Simulation summary

## Al8N7P (Cm), neutral Al vacancy (site 2 of 8), 32-atom cell
DFT (PBEsol) results
remark: doubtful
total magnetic moment per cell: 0.191 μ_B
maximum site-projected spin moment: 0.010 μ_B

## wurtz-stannite Cu$_2$MnSiSe$_4$, substitutional bismuth on the silicon site, substitution level 1/4
DFT (r2SCAN) results
total magnetic moment per cell: 19 μ_B
maximum site-projected spin moment: 4.393 μ_B

## Cd$_2$Zn$_2$SSe$_3$ (Amm2, no. 38), neutral vacancy on the cadmium sublattice, 32 atoms per supercell
DFT (LDA) results
remark: doubtful
total magnetic moment per cell: 0.294 μ_B
maximum site-projected spin moment: 0.084 μ_B

## Ca$_2$TeCl$_2$ (P$\bar{3}$m1, no. 164), substitutional antimony on the tellurium site, substitution level 1/6
DFT (LDA) results
remark: doubtful: the moment doesn't fit the electron count, so bands are partly filled on this k-mesh
total magnetic moment per cell: 0.556 μ_B
maximum site-projected spin moment: 0.332 μ_B